Computed values

## amorphous In-Ga-Zn oxide (In:Ga:Zn = 2:1:3), Ga atom (with a share of the trapped electrons; neighbours O at 1.86, 1.88 and 1.94 Å; nearest metal Zn at 2.53 Å; 1.56 Å from the defect) at an O vacancy (charge 0; the missing O was bonded to 1 Ga and 3 Zn; nearest metals Ga at 1.6 Å, Zn at 1.7 Å, Zn at 1.9 Å, Zn at 2.4 Å and Zn at 3.4 Å)
LAK ΔSCF on r2SCAN geometries results
remark: not checked against measurements; a learned potential made the glass
core-level Ga 2p binding-energy shift (relative to its element's mean in the defect-free film): -0.56 eV

## diamond cubic Si, F_i–O_i pair, net spin 1 μB at charge 0 and 0 μB at charge -1, in a metastable form at charge -1
HSE06 results
remark: one charge is never the lowest (negative U); one charge would lose its carrier to a band
transition level above valence band (0/-1): 1.19 eV
transition level below conduction band (0/-1): -0.05 eV